the reaction Ru(acac)2(CO)2* → Ru(acac)2(CO)* + CO* on Ru(0001) precovered with 5.7 CO per nm², 1.59 nm² cell, acac: acetylacetonate
functional: optB88-vdW//rev-vdW-DF2
remark: the same calculation in rev-vdW-DF2 missed its lab check on clean surfaces' barriers; any barrier to entering the layer is left out
TS energy vs. gas-phase reactant: -2.37 eV

dissociation of adsorbed (CH3)3CNH2 into adsorbed CH3C(CH2)(CH3)NH2 and H on PF3-precovered Rh(111) (3.0 PF3 per nm²), surface cell area 1.01 nm²
functional: RPBE//rev-vdW-DF2
remark: any barrier to entering the layer is left out
TS energy vs. gas-phase reactant: 1.03 eV

Ge(100)-(2×1), with one F on each dimer atom, etch step (*Ge)2GeF2 + Br2(g) → (*Ge)GeBrF2 + *GeBr (Br2 breaking the Ge-Ge back bond; once the site has reacted with 1 F2), 1.28 nm² cell
functional: HSE06-D3(BJ)//r2SCAN+rVV10
remark: not checked against measurements
ΔE_ads prior to reaction (< 0 when bound): -0.29 eV
E(product) − E(separated reactants): -1.22 eV
reaction energy ΔE at the best site identified (product minus isolated reactants): -1.66 eV

gaseous RuMe3, name: trimethylruthenium
functional: binary-encounter-Bethe (BEB) theory on Hartree-Fock orbitals with an ωB97M-V threshold
remark: not checked against measurements
k_ion (Maxwellian electrons, k_BT = 2 eV): 6.7e-16 m³/s

amorphous Ga-Zn oxide (Ga:Zn = 2:1), Zn atom (bonded to 4 O; 3.28 Å from the defect) at an O vacancy (charge +2; the missing O was bonded to 2 Ga and 1 Zn; nearest metals Zn at 1.8 Å, Ga at 2.1 Å, Ga at 2.6 Å, Zn at 3.0 Å and Ga at 3.3 Å)
functional: LAK on r2SCAN geometries
remark: such values missed their lab check; a learned potential made the glass
C_Q (e²qQ/h) of ⁶⁷Zn: 9.2 MHz

initially bare tetragonal SrTiO3(001), TiO2-ended, after replacing 9.9 O per nm² by 2 F each, removal of one surface atom as TiF4(g), 1.21 nm² cell
functional: HSE06//r2SCAN+rVV10
remark: not checked against measurements; a rebuilt layer, which a real surface needn't reach; an upper bound; the slab may be too thin
removal energy of the most easily removed site found, with surface species providing any ligands: 2.79 eV

Cu at the Rh(111)/N-terminated wurtzite AlN(000-1) coincidence interface, one solute atom per 0.75 nm², with AlN strained -0.1% and -0.1% to fit a 4:3 surface-cell match at 30° rotation
functional: r2SCAN
remark: this method missed its lab check; an idealized interface, with no sites tried inside the AlN; includes a transfer of charge that parted faces wouldn't have
change in Griffith work of interfacial separation per solute atom (Rice-Wang, negative if embrittling), solute on the AlN fracture surface: 0.09 eV
change in work of separation per unit area, solute on the AlN fracture surface: 0.02 J m-2

hydroxylated anatase TiO2(001) surface with a terminal OH density of 4.7 nm⁻², reaction O-Ti(OEt)3* + H2O → O-Ti(OH)(OEt)2* + EtOH (co-reactant's ligand exchange; following O-H* + Ti(OEt)4 → O-Ti(OEt)3* + EtOH; the grafted Ti is bonded to one O and one OH of the surface), 1.28 nm² surface cell
functional: r2SCAN+rVV10
remark: this method missed its lab check on barriers
activation energy from the adsorbed state: 0.73 eV
energy of the transition state above the separated reactants: 0.07 eV
reverse reaction barrier relative to the adsorbed product state: 0.62 eV
overall kinetic barrier for reaction and desorption (largest cumulative climb between any state and a later one): 0.92 eV

amorphous oxide of In and Ga in the atomic ratio 1:2, O atom (bonded to 1 In and 2 Ga; 3.64 Å from the defect) at interstitial H (charge -1; as a hydroxyl; nearest metals Ga at 2.5 Å, Ga at 2.5 Å, Ga at 2.5 Å, Ga at 2.6 Å and In at 2.8 Å)
functional: HSE06 on r2SCAN geometries
remark: such values missed their lab check; a learned potential made the glass; metals trap two of the electrons, and in HSE06 such forms are almost never as stable as charge +1; includes a lasting rearrangement of the glass
¹⁷O C_Q: 4.45 MHz

reaction Si2H6* + Br* → SiH3SiH2* + HBr* on Si-terminated tetragonal MoSi2(112) precovered with 6.5 Br per nm², surface cell area 1.24 nm²
functional: harmonic transition-state theory on r2SCAN+rVV10//rev-vdW-DF2
remark: the same calculation in rev-vdW-DF2 missed its lab check on clean surfaces' barriers; the surface itself rearranges; the layer has a lower arrangement that the search missed; the barrier may be too high, as the path starts above the reactants' lowest state; the layer rearranges into a higher form than its reference, and a lower one may exist
log10 of the forward rate coefficient in s⁻¹ per surface site at 200 °C, for unit coverages of the reactants: -9.5
log10 of the forward rate coefficient in s⁻¹ per surface site at 300 °C, for unit coverages of the reactants: -5.8
log10 of the forward rate coefficient in s⁻¹ per surface site at 400 °C, for unit coverages of the reactants: -3.1

COOH/Ir(111) with 1.9 acac nm⁻² preadsorbed, 1.61 nm² cell, acac: acetylacetonate
functional: rev-vdW-DF2
remark: this method missed its lab check on clean surfaces; the clean surface's cell may differ in width
adsorption energy difference from the bare surface (positive if weaker): -0.22 eV

ordered Mg0.25Zn0.75Se in No. 215, Re-on-Zn substitution (Re_Zn), atomically ordered alloy
functional: DD-RSH-CAM
remark: a charge may not be stable
highest thermodynamically stable charge state: 3 e